Simulation summary

r²SCAN gives an O vacancy holding one H (charge 0; as H on metal; the missing O was bonded to 4 In; nearest metals In at 2.1 Å, In at 2.1 Å, In at 2.1 Å, In at 2.6 Å and In at 2.9 Å) in non-crystalline In–Ga–Zn oxide with [In]:[Ga]:[Zn] = 3:2:1 (remark: not checked against measurements; a learned potential made the glass; it may ionize in a larger cell; this form is never the stable one in HSE06) a second-moment width √M2 of the full In, Ga and H ESR hyperfine envelope of 345.2 mT, an rms width of the whole ESR spectrum from In, Ga and H hyperfine coupling with the dominant nucleus omitted of 197.9 mT and a fractional spin participation ratio in a supercell of approximately 170 atoms of 0.048.
r2SCAN+rVV10 predicts that Zn on Hf's site in free-standing monolayer 1T-HfS2 (remark: a carrier spreads over the cell; one charge is never the lowest in HSE06 (negative U); such values missed their lab check) has an ε(-1/0) − Ev of 0.89 eV, an Ec − ε(-1/0) of 0.74 eV, a vacuum-referenced (0/-1) charge transition level of -5.82 eV, an ε(-2/-1) − Ev of 0.60 eV, an Ec − ε(-2/-1) of 1.02 eV and a vacuum-referenced (-1/-2) charge transition level of -6.11 eV.
r2SCAN+rVV10 gives the band of the B-O stretch of O bonded to B and Si (one mode per cell) at the reacting site after the step O-H* + BCl3 → O-BCl2* + HCl on α-cristobalite SiO2(101) with 4.9 single silanols per nm² (1.6 nm² cell) (remark: not checked against measurements; the product may have lower forms) an IR band intensity per simulation cell (electric field along the surface normal) of 400 km/mol.
rev-vdW-DF2 gives the band of the symmetric Si-C stretch of CH3 bonded to Ru and Si (one mode per cell) at the reacting site before the step SiMe3* → SiMe2* + Me* (earlier: SiMe3(NMe2) dissociates at its bond to NMe2) on uncovered (0001) face of ruthenium (1.0 nm² cell) a bond length averaged over the stretching bonds of 1.937 Å.
r2SCAN ΔSCF on r2SCAN+rVV10 geometries gives a C atom (in C11H24HfN3, which has no bond to the surface; bonded to 3 H and N; one of 6 alike) of reacted HfCp(NMe2)3 (turned into C11H24HfN3 (with H from the slab, with no bond to the surface)) on (111)-oriented TiN with O on every N site of the next growth layer and H attached to one of every three such O atoms (coverage 0.62 per nm²) (remark: not checked against measurements; an idealized termination; other products may be lower; the hole is probably overscreened in this small cell; a charge-transfer final state, so the main line may lie higher) a chemical shift ΔEb of the C 1s core level, vacuum-referenced by adding the adsorbate-free surface's work function, relative to C bound to 3 H and N in an isolated HfCp(NMe2)3 molecule of 0.06 eV and a final-state (screening) part of the C 1s shift (relative to C bonded to 3 H and N in gaseous HfCp(NMe2)3, after adding the adsorbate-free surface's work function) of -1.35 eV.
rev-vdW-DF2 predicts that an ordered monolayer of the thiol C8H18S (R-SH → RS* + H*, R = octyl, H* on a surface anion) on clean monoclinic ZrO₂(001) (remark: not checked against measurements; the surface may rebuild to a lower form; a small difference, which magnifies errors; at one density or more, includes a rearrangement of the surface) has a differential reaction energy per molecule from 2.48 to 3.73 molecules/nm² (negative = favorable) of -2.1 eV.
optB88-vdW//rev-vdW-DF2 predicts that SiH3 adsorbed on Si-terminated NiSi2(111) precovered with 1.7 PF3 per nm² (1.15 nm² cell) (remark: the same calculation in rev-vdW-DF2 missed its lab check on clean surfaces; an adsorbed state may be short-lived) has a formation energy relative to SiH₄(g) and H₂(g) of -0.77 eV and an adsorption energy difference from the bare surface (positive if weaker) of -0.10 eV.
DD-r2SCAN predicts that Si on Hf's site next to Sr on Hf's site in HfZrO4 (Pc) (an ordered alloy, in its lowest form at each charge) (remark: not checked against measurements) has a lowest principal elastic dipole moment at charge -2 and EF = Ev (positive sign: defect expands the lattice) of -0.5 eV, a median eigenvalue of Pij for q = -2 and EF = Ev (positive = lattice expansion) of 19.5 eV and a P_max(q = -2, EF = E_VBM), largest eigenvalue of the elastic dipole tensor (positive = expansion) of 27.1 eV.